- Ba₂SmNbO₆ in Fm3̄m, cubic: DFT-r2SCAN per-atom electron population of the occupied Ba(5p) states 5.9, normalized first moment of the occupied Ba 5p projected density of states about the VBM -11.02 eV, per-atom electron population of the occupied Sm(5d) states 1.4, normalized first moment of the occupied Sm 5d projected density of states about the VBM -2.33 eV, per-atom electron population of the occupied Nb(4d) states 2.5, normalized first moment of the occupied Nb 4d projected density of states about the VBM -3.17 eV
- C₂₈H₃₄N₄ in P1̄, triclinic: r²SCAN+rVV10 per-atom electron population of the occupied C(2p) states 2.8, normalized first moment of the occupied C 2p projected density of states about the VBM -5.27 eV, per-atom electron population of the occupied H(1s) states 0.7, normalized first moment of the occupied H 1s projected density of states about the VBM -5.58 eV, per-atom electron population of the occupied N(2p) states 3.5, normalized first moment of the occupied N 2p projected density of states about the VBM -3.84 eV